Computed values

With r²SCAN+rVV10, we obtain for initially bare W(110), after adsorbing 3.5 S per nm² (0.85 nm² cell) a mean atoms-in-molecules (AIM) charge by Bader partitioning for added S with W coordination number 4 of -0.91 e and a mean S-W bond length for added S bonded to 4 W of 2.585 Å.
With r²SCAN+rVV10, we obtain for bare Ta(110) following chlorine adsorption, 3.3 × 10¹⁴ cm⁻² Cl added (simulation cell with a 0.92 nm² cross-section parallel to the surface) a mean atoms-in-molecules (AIM) charge by Bader partitioning for added Cl with Ta coordination number 3 of -0.73 e and a mean Cl-Ta bond length for added Cl bonded to 3 Ta of 2.603 Å.